DFT results

La2TaPt4Ge3 in P-4m2 by DFT (r2SCAN) -> unscreened free-electron (Drude) plasma energy 3.11 eV, minimum unscreened plasma energy over polarizations 2.35 eV, energy of the lowest plasmon mode 14.93 eV, total solar absorptance of an opaque surface 51 %, visible transmittance T_vis at a film thickness of 10 nm 28 %, hyperbolic bandwidth 0.00 eV
BaCu4SeS2 in P4/mmm by r2SCAN shifted to the HSE06 gap -> long-wavelength index of refraction 3.19, electronic part of the relative permittivity (εel) 10.2, refractive index at a wavelength of 589 nm 3.49, static electronic birefringence 0.077, birefringence value (Δn) at λ = 589 nm 0.578, threshold energy for direct absorption of 1 per micrometer 0.76 eV